Computed values

## trigonal SSeTe₂VW (space group P3m1), periodic 1/1 multilayer
vdW-DF-C09 results
mean density of states in a window of roughly ±0.4 eV centred on E_F: 0.323 states/eV per atom
spin polarization near the Fermi level: -25.32 %
maximum local spin moment: 0.853 Bohr magnetons

## trigonal SSe₃Zr₂ (space group P3̄m1)
rVV10 results
atomic volume: 25 A^3/atom

## orthorhombic Al₂Ga₂NP₃ (space group Amm2), periodic 1/1 multilayer
PBE+D3(BJ) results
remark: doubtful: it includes the strain energy of another functional's geometry
formation enthalpy: -0.5 eV/atom

## orthorhombic Cd₂Hg₂S₃Se (space group Pmm2), periodic 2/2 multilayer
DFT (PBE) results
mean separation ⟨d⟩ between mercury and its 4 closest neighbors: 2.625 angstrom